MACE-MPA-0 (machine-learned potential) run on Ba2PbSnO6 in C2/m finished: lowest optical phonon at the zone centre (negative if imaginary) = 41.86 cm⁻¹
PBEsol run on CsCl-type ScRu, under uniaxial strain of +3% in the [110] direction finished: lowest optical phonon at the zone centre (negative if imaginary) = 207.9 cm⁻¹
PBEsol run on NiAs2 in Fm-3m, +1.5% [110] uniaxial strain, lateral dimensions fixed finished: lowest optical phonon at the zone centre (negative if imaginary) = 161.7 cm⁻¹
PBEsol run on GaAlP2 in R3m, -3.6% biaxial strain in the (0001) plane, other dimensions held finished: lowest optical phonon at the zone centre (negative if imaginary) = 62.50 cm⁻¹, mean electronic relative permittivity = 9.244, long-wavelength refractive index (mean over directions) = 3.040, birefringence (extraordinary less ordinary index) = 0.032